Calculated properties

r2SCAN+rVV10 predicts that Tl2TeI4Cl2 (C2/m) has a conduction-band effective mass along b of 0.25 m0, an effective mass of electrons at an angle of 19° to the crystallographic c axis of 0.46 m0 and a me* at 19° from the (100) plane normal of 1.0 m0. r2SCAN+rVV10 predicts that alpha-P4S3I2 has an effective electron mass at 34° to the [1−10] direction of 2.4 m0, an effective electron mass at 27° to the [110] direction of 5.6 m0 and an effective electron mass at 18° to the [01−1] direction of 9.1 m0. r2SCAN+rVV10 predicts that Ag2GaAlTe4 (I-4) has an electron mass m* in the basal (ab) plane of 0.13 m0 and an electron effective mass along the c axis of 0.13 m0. DFT-r2SCAN gives chalcopyrite CdGeP2 (I-42d) an electron mass m* in the basal (ab) plane of 0.12 m0 and an electron effective mass along the c axis of 0.10 m0.